First-principles data

According to DFT-LDA, Li$_3$PSe$_3$S [Cm, monoclinic] has a volume of 20.6 Å³ per atom.

According to DFT (PBEsol), the V$_{O}$[0] defect in KCu$_3$O$_2$ [R$\bar{3}$m, rhombohedral] (calculated in a cell of 24 atoms) has a mean outward shift of the defect site's first shell of neighbours of -0.247 Å and a largest shift of a host atom of 0.652 Å.

At the rev-vdW-DF2 level, zinc-blende Si$_{0.5}$Ge$_{0.5}$ [F$\bar{4}$3m, cubic] shows a volume of 21.9 Å³ per atom.

According to DFT (PBEsol), ordered Sn$_{0.75}$Si$_{0.25}$ [P1, triclinic] has a density of states within about 0.4 eV of the Fermi level of 0.238 states/eV per atom and an energy of mixing from Si and Sn in the R-3 structure of 79.10 meV/atom.

At the r2SCAN+rVV10 level, the Bi$_{Mo}$ defect in TiNb$_2$MoN$_4$ [P$\bar{6}$m2, hexagonal] (1/4 substitution) (remark: doubtful: it includes the strain energy of another functional's geometry) shows a substitution energy of 6.60 eV.

According to DFT (PBE), Cu$_3$Sn [P6$_3$/mmc, hexagonal] has a formation energy of 0.00 eV per atom. Experiment gives Cu3Sn (orthorhombic Cu3Ti type, Pmmn) a formation enthalpy of -32.8 kJ/mol.

According to WC, VCrB$_4$ [Immm, orthorhombic] has a theoretical band gap of 0.00 eV.

According to DFT (PBE), the (010) surface of TaWC$_2$ [C2/m, monoclinic] (7.8 Å thick) (remark: doubtful: it includes the strain energy of another functional's geometry) has a surface energy of 2.91 J/m².

According to PBE+D3, SiC [Pmm2] (under +2.4% of biaxial strain in the (010) plane) has a density of states within about 0.4 eV of the Fermi level of 0.143 states/eV per atom.

According to DFT (PBE), the (110) surface of Co$_2$Al$_5$ [C2/m, monoclinic] (10.4 Å thick) has a density of states within about 0.2 eV of the Fermi level of 0.603 states/eV per atom.

At the DFT-LDA level, ordered Ba$_{0.5}$Ca$_{0.5}$Hf$_{0.75}$Ti$_{0.25}$O$_3$ [P$\bar{4}$, tetragonal] shows a formation energy of -3.69 eV per atom.

At the MACE-MPA-0 (machine-learned potential) level, BeZnO$_2$ [I$\bar{4}$2d, tetragonal] shows a formation energy of -2.19 eV per atom.

According to DFT (PBEsol), the (100) surface of PtCu2 [I4/mmm] (5.5 Å film) has a work function of 5.28 eV.

At the HSE06 hybrid DFT level, the (10$\bar{1}$0) surface of ordered Mg$_{0.5}$Zn$_{0.5}$Se [P6$_3$mc, hexagonal] (10.6 Å thick) shows an ionization energy of 6.68 eV.

At the r2SCAN+D3(BJ) level, the Se$_{Mo}$[0] defect in ordered W$_{0.5}$Mo$_{0.5}$Se$_2$ [P$\bar{3}$m1, trigonal] (vs. pure elements, 36 atoms/cell) (remark: doubtful) shows a formation energy of 5.28 eV.

At the DFT-LDA level, the (001) surface of NiB [Cmcm] (8.9 Å film) shows a density of states within about 0.2 eV of the Fermi level of 0.319 states/eV per atom.

At the DFT (PBEsol) level, Nb2CN [Pnnm] (remark: doubtful: it includes the strain energy of another functional's geometry) shows an energy of mixing from NbN and NbC in the P63/mmc structure of -17.68 meV/atom.

At the r2SCAN meta-GGA level, BZO [I4/mcm, tetragonal] (remark: doubtful) shows a hole mass (harmonic mean over directions) of 1.349 m_e.

According to DFT-LDA, the Zr$_{Sn}$ defect in ordered HfSn$_{0.5}$Si$_{0.5}$O$_4$ [I$\bar{4}$m2, tetragonal] (1/4 substitution) has a substitution energy of -4.98 eV.

At the DFT (PBE) level, Lu$_4$ScGaAl$_2$O$_{12}$ [R3, rhombohedral] shows an electron effective mass of 0.45 electron masses.

According to DFT (PBE), the N$_{O}$ defect (next to 4 Zn) in CdZn$_2$O$_3$ [P3m1, trigonal] (16.7% N substitution) (remark: doubtful) has a net spin moment of the cell of 0.250 μB and a largest spin moment on one atom of 0.126 μB.

At the PET-OMAD-S (machine-learned potential) level, ordered In$_{0.8}$Ga$_{0.2}$P$_{0.4}$Sb$_{0.6}$ [Cm, monoclinic] shows a shear modulus (Hill average) of 22.75 GPa, a Young's modulus (Hill average) of 59.28 GPa, a highest zone-centre vibration of the computed cell of 321.6 cm⁻¹, a Poisson's ratio (Hill average) of 0.303, a Vickers hardness (empirical estimate) of 3.436 GPa and a longitudinal speed of sound in a polycrystal of 3.854 km/s.

At the DFT (PBEsol) level, the V$_{La}$[0] defect in LaTh$_3$Zn$_2$ [Fmm2, orthorhombic] (vs. pure elements, 24 atoms/cell) shows a formation energy of 2.51 eV.

According to HSE06@PBE, a sheet of ordered GeSe$_{0.5}$Te$_{0.5}$ [P2$_1$/m, monoclinic] (1 layer thick) has an ionization energy of 4.58 eV.